Calculated properties

Task: estimate the r2SCAN+rVV10 result for IrRhSi$_{2}$Sr$_{2}$ (P$\bar{4}$m2).
Answer: average Bader charge of Sr 1.21 e, average Bader charge of Rh -0.94 e, average Bader charge of Ir -1.73 e and average Bader charge of Si 0.12 e